Calculated properties

ordered Hg0.25Cd0.75Te [I-42m, No. 121], Al_i by r²SCAN+rVV10 -> excess volume of the cell with one added Al atom over the pristine cell 27.5 Å^3, change in total magnetic moment of the cell on adding one Al atom 0.00 Bohr magnetons
Bi2NiMnO6 [P21/c] by r2SCAN -> V/N 11.5 Å3/atom
BiCoO(AsO4) [P-1, No. 2] by r²SCAN+U -> magnetic moment 0.00 μB per atom
TiV4W(110) slab [C2/m, No. 12] by r2SCAN -> electron work function 3.97 eV
Pr3MgIn2 [P-3m1, No. 164] by r2SCAN -> elastic shear modulus 24 GPa, Young modulus 62 GPa
Ba4Zn3Al(100) slab [Pmm2, No. 25] by r2SCAN (remark: on the Ba2ZnAl side of (100), N next to Ba, H to Al and Ba) -> activation barrier Ea for dissociative adsorption of NH3(g) calculated with the r2SCAN functional 0.30 eV, kinetic barrier to dissociation of surface-bound NH3 with the r2SCAN meta-GGA 0.92 eV, energy of the NH3 dissociation transition state with the r2SCAN functional 0.296 eV, adsorption energy ΔE_ads of NH3 dissociated into neighboring fragments, calculated with r2SCAN -1.02 eV
ZrGa4C4(0001) slab [P-3m1, No. 164] by r2SCAN (remark: on the Ga side of (0001), next to C and Ga) -> activation barrier Ea for dissociative adsorption of H2(g) calculated with the r2SCAN functional 1.157 eV, adsorption energy ΔE_ads of H2 dissociated into neighboring fragments, calculated with r2SCAN 0.19 eV, energy of the H2 dissociation transition state with the r2SCAN functional 1.16 eV
ordered HgTe0.2Se0.8 [P3m1, No. 156] by PBEsol -> magnetic moment 0.00 μB per atom